DFT results

At the DFT (PBEsol) level, Y₃Co₂Zn (P4/mmm) shows a density of states within about 0.2 eV of the Fermi level of 0.637 states/eV per atom, a spin polarisation near the Fermi level of 1.16 % and a largest spin moment on one atom of 0.552 μB.

At the DFT (r2SCAN) level, the (110) surface of Nb₂W₂Mo (Fmm2) (film thickness 9.1 Å) shows a density of states within about 0.2 eV of the Fermi level of 0.783 states/eV per atom.

At the HSE03 level, the (100) surface of SrRhZn (P4/nmm) (film thickness 6.7 Å) shows a density of states within about 0.2 eV of the Fermi level of 0.306 states/eV per atom.

At the SOGGA level, the (001) surface of Ca₄PdIn (C2/c) (film thickness 8.4 Å) shows a density of states within about 0.2 eV of the Fermi level of 0.699 states/eV per atom.